Cl on O's site next to interstitial H in monoclinic ZrO2 [P21/c] (charge -1, spin 1/2, on the O site with 3 Zr at a mean 2.09 Å, about C1 symmetry, nucleus: Zr with 6 O at 2.04 to 2.38 Å, 1 H at 2.11 Å and 1 Cl at 2.73 Å, 3.56 Å from the atom with the most spin) was studied in r²SCAN on HSE06 geometries (remark: hardly checked against measurements for such a metal; the orbital term is left out, and may be large; the isotropic part lacks core polarization; in a test radical the isotropic part was over 25% off the all-electron value), where its anisotropic component (A∥ − A_iso)/2 of the ⁹¹Zr hyperfine tensor equals 0.83 MHz.
Within r²SCAN on HSE06 geometries, the complex formed by a Ta-for-Hf substitution and an O vacancy defect in ordered Hf₀.₅Zr₀.₅O₂ [Pc] (polar orthorhombic phase, Hf and Zr in alternate (001) planes, charge 0, spin 1/2, on the O site with 2 Hf and 2 Zr at a mean 2.19 Å, about C1 symmetry, nucleus: Zr with 6 O at 2.07 to 2.36 Å, 3.27 Å from the atom with the most spin) (remark: hardly checked against measurements for such a metal; the isotropic part lacks core polarization; in a test radical the isotropic part was over 25% off the all-electron value) is found to have an anisotropic component (A∥ − A_iso)/2 of the ⁹¹Zr hyperfine tensor of -2.58 MHz.